gaseous MoO2FCl (name: chlorofluorodioxomolybdenum) was studied in ωB97M-V//ωB97X-D3(BJ), where its change in the cation's energy on relaxing from the neutral's geometry equals -0.35 eV and its change in the anion's energy on relaxing from the neutral's geometry equals -0.78 eV.
Within DFT (LDA), B-substituted wurtzite GaN (4.17% cation-site substitution) ((0001) monodomain film, in-plane biaxial strain +1%, a single quasi-random Ga₄₆B₂N₄₈ configuration) (remark: not checked against measurements) is found to have a piezoelectric constant e33 of 0.89 C/m², a piezoelectric constant e31 of -0.35 C/m², a piezoelectric constant e15 of -0.25 C/m² and a piezoelectric constant e31,f of a clamped film of -0.57 C/m².
Gold at an interstitial site in cubic indium(III) arsenide (space group F4̄3m) was studied in DD-RSH-CAM + a hydrogenic model with r²SCAN's band mass (remark: a lower state may be missing; spin-orbit coupling matters here, and is left out; less sure for a partly filled d or f shell; this method missed its lab check), where its transition level above valence band (+1/0) equals 0.53 eV and its transition level below conduction band (+1/0) equals 0.00 eV.
the gas-phase dissociative electron attachment e⁻ + IrOBr → IrO + Br⁻ was studied in ωB97M-V//ωB97X-D3(BJ) (remark: not checked against measurements; unsure, as CCSD(T) disagrees; a ground state's spin is unsure), where its thermochemical threshold energy at 0 K equals 0.08 eV.
Within r²SCAN (VASP), zinc replacing aluminum at the intrinsic stacking fault on the (111) plane in cubic AlP (aluminium phosphide) (space group F4̄3m) (q = -1) is found to have a Bader charge of Zn (on the site nearest the fault plane) of 0.6 e, a shortest Zn-P distance (on the site nearest the fault plane) of 2.375 Å, a displacement of Zn off its site (on the site nearest the fault plane) of 0.01 Å, a Bader charge of Zn (far from the fault) of 0.6 e, a shortest Zn-P distance (far from the fault) of 2.371 Å and a displacement of Zn off its site (far from the fault) of 0.00 Å.
an isolated pair of neutral Cr and Ga atoms (lowest electronic state found, spin-unrestricted) was studied in scalar-relativistic r²SCAN (remark: spin-contaminated, so the true ground state's may differ), where its net number of unpaired spins (1.3 Å apart) equals 3, its net number of unpaired spins (1.4 Å apart) equals 3, its net number of unpaired spins (1.5 Å apart) equals 3, its net number of unpaired spins (1.6 Å apart) equals 5, its net number of unpaired spins (1.8 Å apart) equals 5 and its net number of unpaired spins (2 Å apart) equals 5.
titanium-deficient F-doped rutile TiO₂ (4 O-site F and 1 Ti vacancy in 16 f.u.) (relaxed to zero stress, lowest-energy configuration sampled, SG P1) was studied in HSE06 on r²SCAN+rVV10 geometries (remark: not checked against measurements), where its calculated band gap equals 3.57 eV.
Al(CH3CH(CH2)CH3)(MeCp) adsorbed on Al/Sc-terminated Al3Sc(111) was studied in rev-vdW-DF2 (remark: some starts fell apart, so it may be short-lived), where its shortest bond from adsorbate Al to surface Al equals 2.63 Å, its shortest bond from adsorbate Al to surface Sc equals 2.83 Å, its shortest bond from adsorbate C to surface Sc equals 2.71 Å, its longest Al-C bond length within the adsorbate equals 2.08 Å and its longest C-C bond length within the adsorbate equals 1.54 Å.
Substitutional gallium in diamond cubic silicon (space group Fd3̄m) (q = -1) was studied in DFT-HSE06, where its on-site force constant of Ga (in any direction) equals 11.4 eV/Å².
Within DFT-r2SCAN, H interstitial close to the Si(001)/Al₂O₃ interface (0.2 Å into the Si from interface 2, the lower (001) face of Si against Al2O3, bonded to 1 O at charge +1, bonded to 1 Si at charge -1) (remark: one site in one model; shallow levels aren't counted; its depth differs with its charge) is found to have a stable charge with the Fermi level at the VBM of Si of 1 e and a stable charge with the Fermi level at the CBM of Si of -1 e.
C in an interstitial site of the Σ3 (112)[11̄0] symmetric tilt boundary of CsCl-type RuAl (solute coverage of 1.15 nm⁻²) was studied in DFT-PBEsol (remark: not checked against measurements), where its segregation energy from the same sort of site in bulk RuAl (negative if bound) (most stable site) equals -1.39 eV.
Within DFT-HSE06, substitutional fluorine in cubic diamond (carbon) (net charge: -1, number of unpaired electrons: 2) (remark: from a small supercell, whose images affect the defect strongly) is found to have an on-site force constant of F (softest direction) of 9.8 eV/Å², an on-site force constant of F (intermediate direction) of 9.8 eV/Å² and an on-site force constant of F (stiffest direction) of 51.3 eV/Å².
HfO₂:Gd,F (P21/c monoclinic) with 3.12% cation-site Gd and 1.56% anion-site F (cell and ions relaxed to zero stress, single Hf₃₁GdO₆₃F SQS cell) was studied in r²SCAN+rVV10, where its monoclinic angle equals 99.2 degrees and its volume per cation site equals 34.50 Å³.
an isolated pair of neutral Lu and Tl atoms (lowest electronic state found, head-on collision, by centre-of-mass energy) was studied in scalar-relativistic MP2 (remark: not checked against measurements), where its distance of closest approach (at 300 eV) equals 1.012 Å.
the first transition state in the aqueous cleavage of the Si-O bond of SiF3-OSi(CH3)3 (a cluster model of a silylated oxide or low-k film) by H3PO4 (3 further explicit waters, etchant at 1 mol/L, associative path; at this point: Si-O forms) was studied in ωB97M-V/SMD//B3LYP-D4, where its Si-O Wiberg bond order (bond to the leaving group) equals 0.77, its intrinsic atomic orbital charge on the central Si equals 2.06 e, its intrinsic atomic orbital charge on the leaving O equals -1.00 e and its Si-O Wiberg bond order (forming bond) equals 0.22.
Within PBEsol + Boltzmann transport with a constant mean free path, rhombohedral HgTaS₂ (space group R3̄m) (r2SCAN-relaxed structure) (remark: not checked against measurements; without dispersion, so weakly bound layers or chains may lie too far apart; the lattice has imaginary phonons at 295 K in one or more functionals) is found to have a transverse orbital magnetoresistance Δρ/ρ (averaged over three axes, with field times mean free path at 100 T nm) of 0.72 %, a transverse orbital magnetoresistance Δρ/ρ (averaged over three axes, with field times mean free path at 1000 T nm) of 27 %, a longitudinal orbital magnetoresistance Δρ/ρ (averaged over three axes, with field times mean free path at 100 T nm) of 0.29 % and a longitudinal orbital magnetoresistance Δρ/ρ (averaged over three axes, with field times mean free path at 1000 T nm) of 14 %.